Formula	Space group	Method	DOS near E_F (about ±0.2 eV) [states/eV per atom]	VRH shear modulus G [GPa]	E_VRH [GPa]	C11 [GPa]	C12 [GPa]	C13 [GPa]
tetragonal Zr2Ge	P4/nmm, #129	vdW-DF2	0.759	46.21	120.1	133.3	91.74	59.11